DFT results

## AgCuBrCl2 [P-1]
HSE06 results
calculated minimum direct energy gap: 2.03 eV

## scandium zinc germanide Sc2Zn6Ge3 [P-62m, No. 189]
r²SCAN results
real part of the dielectric function at 633 nm: 10
imaginary dielectric function ε2(633 nm): 42

## Ba7Ca2Mn3Cr2O20 [C2/m]
r2SCAN+U shifted to the HSE06 gap results
refractive index at 589 nm in a direction 4° from the a axis: 2.05
refractive index nb at 589 nm: 2.07
589 nm index of refraction with vibration direction nearly normal to (001): 2.16

## barium neptunium oxide Ba2NpO4 [I4/mmm, No. 139]
r²SCAN results
ab-plane hole mass: 1.9 m₀

## NaFeInF6 [P42nm]
r2SCAN+U results
number of electrons in occupied 3d states per Fe atom: 6.1
occupied Fe 3d band centre relative to the VBM: -3.26 eV
number of electrons in occupied 5s states per In atom: 0.4
occupied In 5s band centre relative to the VBM: -7.65 eV
number of electrons in occupied 5p states per In atom: 0.5
occupied In 5p band centre relative to the VBM: -6.00 eV

## Ca2Ni4GaSn3 intermetallic [P-4m2, No. 115]
r²SCAN results
density: 6.51 g/cm3

## calcium silver gold nitride Ca4AgAuN [Cmcm, No. 63]
r²SCAN results
formation energy: -0.66 eV per atom

## MgPd12In3 intermetallic [P4/mmm, No. 123]
r²SCAN results
unscreened intraband plasma energy: 4.62 eV
minimum unscreened plasma energy over polarizations: 4.10 eV
negative of the ratio of the real to the imaginary part of the permittivity at 633 nm: 0.30
percentage of solar radiation absorbed by an opaque slab: 35 %
visible light transmittance of a 10 nm film: 20 %
energy width ΔE of the hyperbolic window: 0.00 eV

## Dy3Ni13B2 [P6/mmm]
r²SCAN results
closest Ni–B contact distance: 2.02 Å
nearest-neighbour spacing d(Ni–Ni): 2.40 Å
closest Dy–B contact distance: 2.83 Å
closest Dy–Ni contact distance: 2.83 Å

## Hf2VSi2 [P4/mbm]
r²SCAN results
average QTAIM atomic volume of Hf: 14.6 Å³
average QTAIM atomic volume of V: 13.8 Å³
average QTAIM atomic volume of Si: 19.7 Å³

## Ti2CrCo [P4/mmm]
r²SCAN results
wavelength of the reflectance dip: 460 nm
reflectance at the local minimum of the reflection spectrum: 52 %

## HfMnRh4Zn2 intermetallic [P4/mmm, No. 123]
r²SCAN results
EFG Vzz (Hf): 0.48 ×10²¹ V/m²
Hf quadrupolar asymmetry parameter ηQ: 0.60
magnitude of CQ(Hf): 38.8 MHz
highest pure quadrupole resonance frequency of hafnium: 8.00 MHz
EFG Vzz (Mn): -0.48 ×10²¹ V/m²
Mn quadrupolar asymmetry parameter ηQ: 0.93